Computed values

Formula; Case; Method; Remark; Result
gas-phase reaction SiI4 + H2S → SiI3(SH) + HI; -; PBE0-D3(BJ); not checked against measurements; "ΔH_298K for the reaction 17.9 kJ/mol; entropy change of the reaction at 298 K and 1 bar 18 J/(mol K)"
sixth intermediate in the aqueous cleavage of the Si-N bond of Si(NH2)F2-NHSiH3 (a cluster model of silicon nitride) by F⁻; "3 further explicit waters, etchant at 1 mol/L, associative path; at this point: adduct"; ωB97M-V/SMD//B3LYP-D4; -; "Si-N Wiberg bond order (bond to the leaving group) 0.36; IAO charge on the central Si atom 1.89 e; IAO-derived partial atomic charge on the N being displaced -0.93 e; Wiberg bond index (WBI) for the new Si-O bond 0.57"
a 2-atom Sb cluster on α-cristobalite SiO2(101) with 4.9 F per nm²; lowest form found, unreacted with the surface; DFT (PBEsol); the same calculation in r2SCAN+rVV10 missed its lab check; "binding energy per atom relative to isolated adatoms (positive = bound) 1.75 eV; energy cost of splitting off one atom as an isolated adatom 3.50 eV; cluster binding energy per atom with respect to atoms in vacuum (> 0 if bound) 1.78 eV"
the reaction CCHCHCHC* → CCHCHCC* + H* on Ru(10-15); -; harmonic transition-state theory on rev-vdW-DF2; this method missed its lab check on barriers; "log10 k_fwd (s⁻¹) at 200 °C 5.2; log10 k_fwd (s⁻¹) at 300 °C 6.6; log10 k_fwd (s⁻¹) at 400 °C 7.6; lg(k_rev/s⁻¹) at 300 °C, site-normalised, unit coverages 6.7"
Ti in place of one Si atom in the top plane of the Si-terminated C54-TiSi2(111) surface; axes a < b < c, Ti relaxes off the site; rev-vdW-DF2; the clean surface is partly reconstructed; "h_Ti above the clean-surface top atomic plane 0.47 angstrom; off-site displacement of Ti 2.26 angstrom; shortest distance from the Ti atom to another Ti atom 2.50 angstrom; distance between Ti and the closest Si atom 2.53 angstrom; QTAIM charge of Ti 0.82 e; largest shift in a host atom's position 0.50 angstrom"
oxygen vacancy in amorphous In2O3; Δμ = 0 relative to ½O2, EF = CBM, sample 7 with 180 atoms; DD-PBE0; "a learned potential made the glass; not checked against measurements; corrected for the glass's own relaxation"; E_f + Em (lowest formation energy, long-range migration barrier), q = +2 3.20 eV
otherwise H-passivated 4H-SiC(000-1) surface with bilayer-high steps; reaction B(CH3)3(g) → B(CH3)2* + CH3* (dissociative adsorption) at two neighbouring atoms of a step's edge (bare Si and bare Si), surface cell area 2.62 nm²; HSE06-D3(BJ)//r²SCAN+rVV10; "r2SCAN+rVV10 missed its lab check on barriers; a spin crossing wasn't calculated; a structure isn't fully relaxed; its electronic state is in doubt"; ΔE‡ measured from the infinitely separated reactants -1.09 eV
gaseous AuBr⁺; doublet, cation of: gold monobromide; ωB97X-D3(BJ); -; "zero point energy (ZPE) 0.013 eV; ωe 215 cm⁻¹"
bare Cu(111) surface; "reaction HfCp(NMe2)3 → Hf(C5H5)(NMe2)2* + NMe2* (HfCp(NMe2)3 = (cyclopentadienyl)tris(dimethylamido)hafnium) at a full inhibitor layer of butyl(dimethylamino)dimethylsilane (bound by SiMe2(nBu)(NMe2) → SiC8H20N* + ½ H2; 1.3 per nm²), less one molecule per cell,, surface cell area 1.48 nm², p = 10 Pa"; transition-state theory on optB88-vdW//r²SCAN+rVV10; "not checked against measurements; the inhibitors move aside, over an unknown barrier; the product can fall back, so it assumes a further step that takes 1 s; with estimated vibrations"; "common logarithm of the net per-site reaction rate in s⁻¹ at 150 °C, competition from other reactions ignored -5.3; common logarithm of the net per-site reaction rate in s⁻¹ at 250 °C, competition from other reactions ignored -7.1; common logarithm of the net per-site reaction rate in s⁻¹ at 350 °C, competition from other reactions ignored -8.7"
amorphous In-Ga oxide (In:Ga = 3:1); "O atom (bonded to 3 In and 1 Ga; 3.06 Å from the defect) at an O vacancy (charge +2; the missing O was bonded to 1 In and 2 Ga; nearest metals Ga at 2.0 Å, Ga at 2.1 Å, In at 2.2 Å, Ga at 3.2 Å and In at 3.2 Å)"; LAK on r²SCAN geometries; "such values missed their lab check; a learned potential made the glass"; ¹⁷O quadrupolar coupling constant C_Q -2.49 MHz
gaseous Al(iBu); name: isobutylaluminium; ωB97X-D3(BJ); -; zero point energy (ZPE) 3.286 eV
gaseous Mo(NtBu)(NH2)2⁺; doublet, cation of: diamido(tert-butylimido)molybdenum; ωB97X-D3(BJ); -; "Hirshfeld charge q(Mo) 0.88 e; NtBu Hirshfeld charge 0.10 e; Hirshfeld fragment charge of each amide (NH2) ligand 0.01 e; Hirshfeld spin on Mo 1.01; Hirshfeld spin population (Nα − Nβ) of the tBuN moiety -0.03; Hirshfeld spin population of each amido (NH₂) group 0.01"
anatase TiO2 with 1 Dy for Ti and 1 interstitial H in 8 formula units; lowest arrangement found, stress-free, space group P1, the ideal anatase cell's axes a ≤ b, single domain at 0 K and fixed strain; r²SCAN+rVV10 with PBEsol's Born charges and ε∞; "this method missed its lab check; functionals disagree over twofold along one direction; the cell is polar, so this may be a frozen ferroelectric's response"; "mean static relative permittivity 50.0; static k-value in the a direction 40.1; static permittivity εb 85.8; c-axis static κ 24.2"
alpha-alumina; Fe_{Al} defect, charge -1, spin 2, about C1 symmetry, nucleus: Al with 6 O at 1.86 to 1.98 Å, 3.43 Å from the atom with the most spin; PBEsol on HSE06 geometries; -; "²⁷Al nuclear quadrupole coupling constant (NQCC) -4.10 MHz; Voronoi spin population of the atom 0.004 electrons"
an isolated pair of neutral Co and Rh atoms; lowest electronic state found, relative to the separate atoms; scalar-relativistic r²SCAN; not checked against measurements; "interaction energy at a separation of 0.7 Å 547.5 eV; interaction energy at a separation of 0.8 Å 310.1 eV"
H2 adsorbed on Ir(111) with a precoverage of 2.9 CH2CHCH2 nm⁻²; 1.03 nm² surface supercell; r²SCAN+rVV10//rev-vdW-DF2; the same calculation in rev-vdW-DF2 missed its lab check on clean surfaces; "adsorbate binding energy (negative = attractive) -0.11 eV; adsorption energy penalty vs. the clean surface (positive = weaker binding) -0.06 eV"